Simulation summary

Formula, Symmetry, Case, Theory, Incompressibility [GPa]
Ca2Ti2O5, P4/mmm, on the lattice of Sr2Ti2O5, DFT-PBEsol, 111
rhombohedral HgGaSbSe, "R3m, #160", on the lattice of HgGaSbTe, SevenNet-l3i5 (machine-learned potential), 25